Computed values

PBEsol ΔSCF on r2SCAN+rVV10 geometries gives a C atom (in C2H5O; bonded to 2 H, O and C) of reacted Si(OEt)4 (split into C6H15O3Si (on O) and C2H5O (on Si)) on dehydrated a-SiO2 surface carrying free OH groups (1.4 per nm²) alongside strained, exposed Si atoms (coverage 0.69 per nm²) (remark: its lab check passed, but had no case like this; one small patch, and a learned potential made the glass; the surface is metastable, as it has a lower form; other products may be lower) a C 1s binding energy (referenced to the vacuum level of the adsorbate-free surface, calibrated to one measured line) of 292.16 eV.